AgAuTe2 (space group P3m1); revTPSS; near-Fermi-level density of states (DOS, window half-width ≈ 0.2 eV): 0.673 states/eV per atom; ⟨v_F⟩: 5.641 10⁵ m/s
PtSeTe (space group P3m1); PBEsol+SOC; near-Fermi-level density of states (DOS, window half-width ≈ 0.2 eV): 0.357 states/eV per atom
AlMo (space group Pmma); DFT (PBEsol); near-Fermi-level density of states (DOS, window half-width ≈ 0.2 eV): 0.575 states/eV per atom; ⟨v_F⟩: 5.364 10⁵ m/s; Drude plasma energy ħω_p averaged over directions: 5.877 eV; product of resistivity and electron mean free path, averaged over directions: 8.855 10⁻¹⁶ Ω m²
AlCTaTi (space group P-6m2); LDA+SOC; near-Fermi-level density of states (DOS, window half-width ≈ 0.2 eV): 0.363 states/eV per atom